Q: What does DD-r2SCANH+SOC give for tetragonal Zr2Pt2GaBi (I-42d, tetragonal) (-1% biaxial strain in the (110) plane)?
A: The calculated minimum direct band gap is 1.143 eV.

Task: estimate the r²SCAN result for diamond (carbon).
Answer: density 3.527 g/cm3, mean distance to the closest neighbouring atom 1.543 Å, unit cell dimension a 3.563 Å and average of the 4 shortest interatomic distances from the C site 1.543 Å
Experimentally, it has a density of 3.5 g/cm³ (diamond, CVD) and a = 3.56 Å (diamond).

Q: What does HSE06 give for rhombohedral SrB2PbO6 (R-3, rhombohedral) (-1.5% biaxial strain in the (0001) plane)?
A: The strain component in the direction normal to (0001) is 1.892 %.

Q: What does HSE06 give for monoclinic ordered LiSn0.5Ge0.5S2 (Cm, monoclinic) (-1.5% biaxial strain in the (100) plane)?
A: The me* is 0.45 m0.

Q: What does PET-MAD-S 1.6 (machine-learned potential) give for tetragonal Nb2TaAu2 (I4/mmm, tetragonal)?
A: The mean atomic volume is 17.7 Å^3/atom.

Task: estimate the r²SCAN result for monoclinic Ca2Pd2Ag (C2/c, monoclinic).
Answer: mean atomic volume 21.7 Å^3/atom

Q: What does PBEsol give for Co6GaAl5 (Cmmm) (+0.5% biaxial strain in the (001) plane)?
A: The average DOS within approximately ±0.4 eV of the Fermi level is 0.522 states/eV per atom, the strain energy is 0.604 meV atom⁻¹ and the mean biaxial stress (tension positive) is 1.582 GPa.

Q: What does SCAN give for tetragonal BaAl4 (I4/mmm, tetragonal) (-1.5% biaxial strain in the (001) plane)?
A: The mean atomic volume is 22.9 Å^3/atom.

Q: What does DD-RSH-CAM+SOC give for cubic lithium gallium nitride (Ia-3, cubic)?
A: The calculated band gap Eg is 4.51 eV.
In experiments on it, the optical gap is 4.15 eV (optical absorbance).

Q: What does PBEsol give for hexagonal Cu6In2BiSb (P-6m2, hexagonal)?
A: The optical reflectivity at a wavelength of 589 nm is 73.15 %, the real part of the complex refractive index at 589 nm is 2.004, the 589 nm extinction coefficient is 4.565, the real part of the complex refractive index at 193 nm is 0.753 and the 193 nm extinction coefficient is 2.023.

Q: What does r²SCAN give for TiSeO (P31)?
A: The polycrystalline shear modulus in the Voigt-Reuss-Hill approximation is 9.09 GPa, the modulus of elasticity (Hill average) is 23.30 GPa, the elastic constant C11 is 28.67 GPa, the elastic constant C12 is 13.04 GPa and the elastic constant C13 is 10.04 GPa.

Task: estimate the rev-vdW-DF2 result for rhombohedral Hf4SiC5 (R3m, rhombohedral).
Answer: mean atomic volume 14.5 Å^3/atom

Task: estimate the PBEsol+D3(BJ) result for tetragonal KGaSnS4 (I-4, tetragonal).
Answer: mean atomic volume 25.9 Å^3/atom

Task: estimate the rVV10 result for NbS2 (R-3m).
Answer: average DOS within approximately ±0.2 eV of the Fermi level 0.664 states/eV per atom and average vF 4.011 10⁵ m/s

Q: What does r²SCAN give for tetragonal ordered HfCuGe0.5Si0.5Sb (P-4m2, tetragonal)?
A: The bulk elastic modulus is 110 GPa.

Task: estimate the PBEsol result for tetragonal Ba2HfGeO6 (P4/mmm, tetragonal) (+1% uniaxial strain along [100]).
Answer: strain energy 1.066 meV atom⁻¹ and σ (uniaxial, tension positive) 2.557 GPa